- 2H-MoSe2 (P63/mmc) substitutionally doped with antimony to 6.7×10²⁰ cm⁻³ (2.08% of the selenium sites), layered bulk crystal, periodic neutral dopants, pristine r2SCAN+rVV10 cell, no SOC: HSE06 on r2SCAN+rVV10 geometries (remark: not checked against measurements) energy of the conduction-band valley on the K→H line at 0.25 of its length relative to the CB minimum, undoped host 0.170 eV, doping-induced change in the energy of the electron valley at 0.25 along the K→H line above the conduction band edge 0.019 eV, energy depth of the K valence valley under the valence band edge, undoped host 0.272 eV, change upon doping in how far the K valence valley lies below the VBM -0.051 eV